Calculated properties

When MnFe₃Co₂Ni₄ (Pmm2) is calculated with SevenNet-0 (machine-learned potential), the ΔH_f is 0.0 eV atom⁻¹.
When a sheet of VSe5 (Cmcm) (1 layer) is calculated with rVV10, the ΔH_f is -0.2 eV atom⁻¹.
We ran SOGGA11 on Y2Pt10Al3Ga (Amm2) (remark: doubtful: it includes the strain energy of another functional's geometry) and found that its ΔH_f is -1.0 eV atom⁻¹.
When ordered Sr₀.₅Ca₀.₅F (R3̄m) is calculated with PBEsol, the ΔH_f is -2.9 eV atom⁻¹.